{"compound": "the reaction AlH3(N(CH3)3)* → AlH3* + N(CH3)3* on Ru(0001) precovered with 3.1 Me-amd per nm²", "system": "1.59 nm² cell, Me-amd: N,N'-dimethylacetamidinate", "method": "rev-vdW-DF2", "remark": "this method missed its lab check on clean surfaces' barriers; the barrier may be too high, as the path starts above the reactants' lowest state; the clean surface's cell may differ in width", "coverage-induced shift of the transition-state energy from its clean-surface value, both relative to the gas phase [eV]": 1.27}
{"compound": "bond-breaking step H2O2* → OOH* + hydrogen adatom on molybdenum (110) with a preadsorbed CH2CHCHCH2 density of 1.8 nm⁻²", "system": "1.12 nm² cell", "method": "RPBE//rev-vdW-DF2", "remark": "the layer has a lower arrangement that the search missed; only an estimate, as no saddle converged; a reactant or product has no intact minimum; the clean surface's value is doubtful", "coverage-induced shift of the transition-state energy from its clean-surface value, both relative to the gas phase [eV]": 0.48}
{"compound": "surface reaction HCOOH(ads) → COOH(ads) + H(ads) on Cp-covered Rh(211) (1.7 Cp nm⁻²)", "system": "1.78 nm² cell", "method": "rev-vdW-DF2", "remark": "this method missed its lab check on clean surfaces' barriers; the barrier may be too high, as the path starts above the reactants' lowest state; the layer rearranges into a higher form than its reference, and a lower one may exist; the search may have missed a lower arrangement of the layer; the saddle is mainly another motion than the bond's breaking; the clean surface's cell may differ in width", "coverage-induced shift of the transition-state energy from its clean-surface value, both relative to the gas phase [eV]": 0.29}